LAK on r²SCAN geometries gives an O atom (bonded to 1 Ga and 2 Zn at 1.84 to 1.93 Å) (the lower in coupling of 2 such) in amorphous In-Ga-Zn oxide (In:Ga:Zn = 1:1:2) (defect-free, quenched sample 5) (remark: such values missed their lab check; a learned potential made the glass) a quadrupole coupling C_Q of ¹⁷O of 3.98 MHz.
HSE06 on r²SCAN geometries gives an O atom (bonded to 1 In and 2 Ga; 2.81 Å from the defect) at an O vacancy holding two H (charge +2; as one H on metal and a hydroxyl; the missing O was bonded to 3 In and 1 Ga; nearest metals In at 2.1 Å, Ga at 2.1 Å, In at 2.4 Å, In at 2.6 Å and In at 3.3 Å) in amorphous In-Ga oxide (In:Ga = 2:1) (remark: such values missed their lab check; a learned potential made the glass) a quadrupole coupling C_Q of ¹⁷O of 6.28 MHz.
DFT-r2SCAN gives an O atom (bonded to 3 In and 1 Ga; to 2 In and 1 Ga without the defect; 2.52 Å from the defect) at interstitial H (charge -1; as H on metal; nearest metals In at 1.9 Å, In at 2.0 Å, Zn at 2.5 Å, Ga at 2.7 Å and Zn at 3.1 Å) in amorphous In-Ga-Zn-O (In:Ga:Zn = 2:2:1) (remark: such values missed their lab check; a learned potential made the glass; usually not the lowest form at this charge; includes a lasting rearrangement of the glass) a quadrupole coupling C_Q of ¹⁷O of 3.79 MHz and a field-gradient asymmetry η of 0.61.
r²SCAN with semicore states gives an O atom (bonded to 1 In and 2 Ga at 1.92 to 2.17 Å) in a-InGaZnO4 model prepared by cooling at 270 K/ps (defect-free, quenched sample 8) (remark: such values missed their lab check; a learned potential made the glass) a quadrupole coupling C_Q of ¹⁷O of 3.01 MHz.